Calculations on N on Si's site next to Pt on Si's site in diamond cubic Si in Fd-3m (charge 0, spin 1/2, about C1 symmetry, nucleus: Si with 4 Si at 2.35 to 2.36 Å, 5.98 Å from the atom with the most spin) with r2SCAN on HSE06 geometries (remark: this charge is never the stable one) yield an atomic spin population (Voronoi partitioning) of 0.032 electrons.